DFT results

Cd6Zn2SSe7 (P3m1) was studied in MS-B86bl, where its calculated widest gap in the density of states around EF equals 0.978 eV and its calculated HOMO-LUMO gap equals 0.978 eV.
Within r²SCAN+SOC, Sb substituting for As (3-fold site) in Ba2SrIn2As4 (P-1) (1 in 16) (remark: doubtful: it includes the strain energy of another functional's geometry) is found to have a ΔE_sub of 0.34 eV.
Within DFT (r2SCAN), Cl substituting for O (site 3 of 5) in ZnMoO4 (C2/m) (1 in 16) is found to have a ΔE_sub of 2.63 eV.
Within MEAM (force field), FeCoNi10 (C2/m) is found to have an average volume per atom of 11.1 A^3/atom.